Simulation summary

Within TASK, Ge on Si's site near the interface of HfO2/SiO2 on Si(001) (0.7 Å into the amorphous SiO2 from interface 2, the first interface of SiO2 with HfO2, at a site bonded to 4 O) (remark: one site in one model; includes a wider rearrangement of the stack; not converged with the cell's size; the same calculation in HSE06 missed its lab check) is found to have an effective correlation energy U_eff at charge state -1 of -1.06 eV.
The reaction O-GaEt2* + H → O-GaEt(CH2CH2)* + H2 (hydrogen abstraction by a radical; following O-H* + GaEt3 → O-GaEt2* + C2H6; the grafted Ga is bonded to one O and one OH of the surface) on (101)-oriented alpha-cristobalite SiO2 with a silanol number of 4.9 OH/nm2 (all single silanols) (in-plane supercell area of 1.63 nm²) was studied in r2SCAN+rVV10, where its E_HOMO − E_vac of the slab before the reaction step equals -6.14 eV, its vacuum-referenced LUMO level of the slab prior to the reaction equals -1.47 eV and its surface-normal dipole of the simulation cell at the TS minus that of the surface before reaction (positive outwards) equals -0.15 e Å.
An In atom (bonded to 5 O; to 6 O without the defect; 3.68 Å from the defect) at interstitial H (charge -1; as H on metal; nearest metals In at 1.9 Å, In at 2.0 Å, In at 2.9 Å, In at 3.1 Å and In at 3.3 Å) in amorphous In-Zn mixed oxide with a molar In-to-Zn ratio of 5:1 was studied in r2SCAN (remark: such values missed their lab check, which had only other elements; a learned potential made the glass; usually not the lowest form at this charge; includes a lasting rearrangement of the glass), where its nuclear quadrupole interaction constant C_Q(¹¹⁵In) equals 352 MHz and its EFG asymmetry parameter η equals 0.54.
A Be–Mg defect pair (BeAl–MgAl) in AlN (charge 0, spin 1, about C1 symmetry, nucleus: Al with 4 N at 1.87 to 1.90 Å, 1.88 Å from the atom with the most spin) was studied in HSE06 (remark: the isotropic part lacks core polarization), where its ²⁷Al isotropic hyperfine coupling constant equals -14.0 MHz and its ²⁷Al anisotropic hyperfine constant b (A∥ = a + 2b) equals 0.55 MHz.
Within r2SCAN+rVV10, a surface Mo atom (bonded to 10 Mo, and to Ge of the adsorbate; level with the adsorbate-free surface's top heavy atom) beside reacted GeCl4 (split into Ge (on Mo) and 4 × Cl (on Mo)) on clean Mo(110) (coverage 0.89 × 10¹⁴ cm⁻²) (remark: other products may be lower) is found to have a d_min(Mo–Mo) of 2.62 Å, a longest Mo–Mo bond length of 3.27 Å and a Mo–Ge bond length to the adsorbate of 2.49 Å.
An O atom (neighbours Ga at 1.83 Å (which has 4 O), Ga at 1.83 Å (4 O), Zn at 1.92 Å (4 O)) in amorphous In-Ga-Zn-O (In:Ga:Zn = 1:3:2) (no defects, quench #8, broadening = 1 eV, energy calibrated to expt. ZnO peak) was studied in r2SCAN with a full core hole (remark: such values missed their lab check; a learned potential made the glass), where its O K-edge XANES onset energy at σ = 0.25 Mb equals 533.02 eV, its centroid energy of the O K-edge absorption spectrum between 528 and 548 eV equals 538.65 eV, its 1st peak energy in O K-XANES (of 2 peaks) equals 537.0 eV and its O K-edge absorption peak energy (2nd of 2 peaks) equals 545.2 eV.
Within HSE06 on r2SCAN geometries, an O atom (bonded to 2 Ga and 1 Zn; 3.70 Å from the defect) at an O vacancy (charge 0; the missing O was bonded to 3 Ga; nearest metals Ga at 1.4 Å, Ga at 2.2 Å, Ga at 2.8 Å, Zn at 3.3 Å and Ga at 3.3 Å) in amorphous Ga-Zn oxide (Ga:Zn = 2:1) (remark: such values missed their lab check; a learned potential made the glass) is found to have a ¹⁷O quadrupole coupling constant (C_Q) of 5.93 MHz.
Within r2SCAN ΔSCF on r2SCAN+rVV10 geometries, a surface Zr atom (bonded to 6 O, and to O of the adsorbate; 1.7 Å below the adsorbate-free surface's top heavy atom) beside intact adsorbed BuOH on hydroxylated monoclinic ZrO2(-111) surface (4.5 bridging OH/nm²) (coverage 0.75 × 10¹⁴ cm⁻²) (remark: its lab check passed, but had no case like this; its calibration, in a metal, may not carry over; a bond of the surface opens; less sure for a transition metal in a compound) is found to have a binding energy Eb of the zirconium 3d5/2 level with respect to the vacuum level of the surface without adsorbates (calibrated to one measured line) of 186.14 eV.
An Al–W defect pair (AlZr–WHf) in HfO4Zr in Pc, #7 (polar o-phase, layer-ordered Hf/Zr (alternating (001) planes), q = -1, S = 1 state, quasi-C1 symmetry) was studied in PBEsol on HSE06 geometries, where its sum of Al atomic spin populations equals 0.01 electrons, its sum of Hf atomic spin populations equals 0.05 electrons, its sum of O atomic spin populations equals 0.47 electrons, its sum of W atomic spin populations equals 1.39 electrons and its sum of Zr atomic spin populations equals 0.09 electrons.
Within HSE06, an O atom (bonded to 1 Al at 1.79 Å, 1 Ga at 1.90 Å and 1 Zn at 1.97 Å; 4.3 Å from the defect's centre; 1.8 Å into the amorphous InGaZnO4 from the interface) at an O vacancy with added 2 Cl (charge 0; 0.4 Å into the amorphous InGaZnO4 from the interface) in a stack of amorphous Al2O3/amorphous InGaZnO4 heterostructure (remark: one small model of the interface; includes a wider rearrangement of the stack) is found to have an IAO-derived net atomic charge q(O) in the ground state of -0.95 e.
an O vacancy plus N close to the interface between SiO2 and a polar face of GaN (depth 0.7 Å in a-SiO2 from interface 1 with the Ga face (0001) of GaN) was studied in HSE06 (remark: one site in one model; shallow levels aren't counted), where its thermodynamically stable charge state for EF at the GaN valence band maximum equals 1 e and its stable charge state at the CBM of GaN equals -1 e.
An O atom (bonded to 2 In, 1 Ga and 1 Zn; 3.65 Å from the defect) at an O vacancy with one H 2.3 Å away (charge -1; as H on metal; the missing O was bonded to 1 In and 2 Ga; the metals nearest to the vacant site are Ga at 1.5 Å, Zn at 1.6 Å, Zn at 2.3 Å, Ga at 2.5 Å and Ga at 3.0 Å) in non-crystalline InGaZnO4 was studied in HSE06 on r2SCAN geometries (remark: such values missed their lab check; a learned potential made the glass; metals trap two of the electrons, and in HSE06 such forms are almost never as stable as charge +1), where its ¹⁷O quadrupole coupling constant (C_Q) equals -1.26 MHz.
An O atom (bonded to 2 In and 1 Ga at 1.83 to 2.18 Å) in amorphous In-Ga-Zn-O (In:Ga:Zn = 1:2:1) (quenched structure 5, no defects) was studied in HSE06 on r2SCAN geometries (remark: such values missed their lab check; a learned potential made the glass), where its ¹⁷O quadrupole coupling constant (C_Q) equals 4.80 MHz.
Au diffusion by exchange with a vacancy in tetragonal Al3Nb in I4/mmm, #139 (Al-site species + V_Al pair, chemical-potential range cut off by elemental precipitation or spontaneous vacancies, stability against other compounds not imposed) was studied in optB86b-vdW on r2SCAN geometries (remark: the same calculation in r2SCAN missed its lab check; diffusion in real samples may be far faster), where its Ea for diffusion, equilibrium cv, Nb-rich equals 3.30 eV and its Ea for diffusion, equilibrium cv, Al-rich equals 3.86 eV.
A Ga atom (with a share of the trapped electrons; neighbours O at 1.84, 1.91 and 2.04 Å; nearest metal Zn at 2.41 Å; 4.08 Å from the defect) at interstitial H (charge -1; as a hydroxyl; nearest metals Zn at 2.2 Å, Ga at 2.5 Å, Zn at 2.5 Å, Zn at 2.7 Å and Ga at 3.0 Å) in amorphous Ga-Zn mixed oxide with a molar Ga-to-Zn ratio of 1:1 was studied in HSE06 on r2SCAN geometries (remark: such values missed their lab check; a learned potential made the glass; metals trap two of the electrons), where its nuclear quadrupole coupling constant C_Q of ⁷¹Ga equals -27.7 MHz and its EFG asymmetry parameter η equals 0.86.
The etch step (*N)2Si(OH)2 + H2O(g) → (*N)Si(OH)3 + *NH (H2O breaking the Si-N back bond, with a neighbouring group of the surface as the proton's relay; once the site has reacted with 1 H2O) on amorphous Si3N4 slab bearing 4.3 NH2 and 4.3 NH per square nanometer of surface (cleavage of the 1.74 Å bond of the Si initially coordinated by O at 1.65 and 1.66 Å and N at 1.74 and 1.74 Å, cell area 1.16 nm²) was studied in r2SCAN+rVV10 (remark: its edge-sharing tetrahedra may be unusually reactive; one patch of a glass that a learned potential made; one site of one small amorphous model; the surface is metastable, as it has a lower form), where its final-state length of the newly formed Si–O bond equals 1.63 Å, its d(N–H), shorter of the two new bonds, product equals 1.01 Å and its interatomic distance of the longer newly formed N-H bond in the product equals 1.02 Å.
F on N's site with added H near the interface of Si3N4 on the polar faces of GaN (1.2 Å into the GaN from interface 1, the Ga face, (0001), of GaN against Si3N4) was studied in HISS (remark: one site in one model; a metastable level in HSE06; its depth differs with its charge; the same calculation in HSE06 missed its lab check), where its trap energy ET − EV for the +3/+2 transition, with respect to the GaN valence band equals 2.79 eV and its trap energy ET − EV for the +2/+1 transition, with respect to the GaN valence band equals 2.18 eV.
Interstitial Ga (Ga_i) in cubic CHf in Fm-3m, #225 was studied in RPBE on r2SCAN geometries (remark: not checked against measurements), where its solution energy of Ga relative to bulk Ga equals 6.95 eV.
A Si–H defect pair (Si_Al–H_i) in alpha-Al2O3 (total magnetic moment 1 μB for q = -1 and 0 μB for q = -2, metastable configuration at q = -2) was studied in r2SCAN (remark: this method missed its lab check), where its charge-state transition level (−/2−) referenced to the VBM equals 6.53 eV and its charge-state transition level (−/2−) under the CBM equals 0.62 eV.
Within r2SCAN+rVV10 with HSE06 band edges, Na on Al's site in GaAlSb2 in P-4m2 (an ordered alloy) (remark: a further charge may be stable) is found to have a most positive stable charge state of 0.00 e and a lowest value of q among the stable charge states of -2 e.
Within r2SCAN, a Ga dangling bond (backed by two As and one O) with added OH near the interface of Al2O3 on Ga-terminated GaAs(001) (interface 2: GaAs(001)/Al2O3, lower GaAs face, cation termination, 0.5 Å into GaAs) (remark: one site in one model; the site was built around H, so may be tight; a lower structure may be missing; not checked against measurements) is found to have a passivation energy with atoms taken from or released to O2 and H2 molecules, EF at mid-gap of GaAs (negative exothermic) of -3.77 eV and a reaction energy of passivation by H2O with 1/2 H2 released (negative if exothermic), EF at mid-gap of GaAs of -1.28 eV.
Within HSE06, B on the N site (BN) in cubic BN in F-43m, #216 (overall spin moment 1 μB when the defect charge is -1, 0 μB when it is -2) (remark: such values missed their lab check) is found to have an E_rel (q = -1, from the q = -2 geometry) of 0.75 eV, a Huang–Rhys S of the final charge state -1 after a vertical transition at the geometry of charge state -2 of 6.0, an effective phonon energy ħΩ in charge state -1, along the -1/-2 configuration coordinate of 117 meV, an E_rel (q = -2, from the q = -1 geometry) of 0.78 eV, a Huang–Rhys S of the final charge state -2 after a vertical transition at the geometry of charge state -1 of 5.9 and an effective phonon energy ħΩ in charge state -2, along the -1/-2 configuration coordinate of 127 meV.
An O atom (bonded to 4 In at 2.12 to 2.27 Å) (the higher in coupling of 2 such) in amorphous In-Ga-Zn oxide (In:Ga:Zn = 10:1:1) (defect-free, quenched sample 7) was studied in r2SCAN (remark: such values missed their lab check; a learned potential made the glass), where its ¹⁷O quadrupole coupling constant (C_Q) equals -2.08 MHz and its EFG asymmetry parameter η equals 0.71.
Within r2SCAN, a C–Sn defect pair (CO–SnGa) in β-Ga2O3 in C2/m, #12 (charge state +1, O site with 3 Ga neighbours at 1.84–1.94 Å and Ga site with 6 O neighbours at 1.94–2.07 Å) is found to have a QTAIM charge of a single O atom 3.2 Å away from the defect centre of -1.30 e, a QTAIM charge of a single Ga atom 3.3 Å away from the defect centre of 2.00 e, an average partial charge from Bader analysis of 2 oxygen atoms 3.7 Å away from the defect center of -1.30 e and a QTAIM charge of a single Ga atom 4.0 Å away from the defect centre of 1.97 e.